First-principles data

[r2SCAN+rVV10] Si(111) with a monolayer of H (one on each outermost Si atom), etch step (*Si)3Si• + NF3(g) → (*Si)3SiF + NF2(g) (the dangling bond taking F from NF3), 1.15 nm² surface cell: zero-point energy correction to the barrier relative to the adsorbed reactant = -0.05 eV, ΔZPE (separated reactants → TS) = -0.03 eV, zero-point vibrational energy (ZPVE) correction to the pre-reaction adsorption energy = 0.01 eV, zero-point energy correction to the reaction energy from separated reactants to separated products = -0.04 eV